HSE06-D3(BJ)//r²SCAN+rVV10 with a CCSD(T) cluster correction gives the etch step (*O)SiF3 + HF(g) + H2O(g) → *OH + H2O(g) + SiF4(g) (HF breaking the last Si-O back bond, with H2O as the proton's relay; once the site has reacted with 2 HF) on α-quartz SiO2(10-10) with 7.6 vicinal silanols per 100 Å² (in-plane cell area of 1.31 nm²) (remark: r2SCAN+rVV10 missed its lab check on barriers; a higher saddle may lie on the way; a lower path may exist; the saddle covers only a later part of the step) an activation energy from the adsorbed state of 1.51 eV and a saddle-point energy relative to the separated-reactant asymptote of 0.39 eV.